Computed values

| formula | space group | system | method | remark | result |
|---|---|---|---|---|---|
| (101) face of alpha-cristobalite SiO2 carrying 4.9 hydroxyls per square nanometre as single silanols | - | surface O atom (bonded to Si, and to W of the adsorbate; 0.1 Å above the adsorbate-free surface's top heavy atom) beside the adsorbed product of the step O-WF5* + H2O2 → O-WF4(OOH)* + HF (earlier: WF6 binds at O-H and loses F as HF), surface concentration Γ = 0.61 nm⁻² | PBEsol ΔSCF on r2SCAN+rVV10 geometries | its lab check passed, but had no case like this; the product may have lower forms | binding energy E_b of the oxygen 1s level with respect to the vacuum level of the surface without adsorbates (calibrated to one measured line) 538.14 eV; ΔBE(O 1s) vs. the substrate peak 0.20 eV |
| HfZrO4 | P-1 | cadmium atom occupying a hafnium lattice site (Cd_Hf), chemically ordered alloy | DFT-HSE06 | the host's gap may be too narrow | (0/2−) defect level above the top of the valence band 1.33 eV; (0/2−) defect level below the bottom of the conduction band 4.12 eV |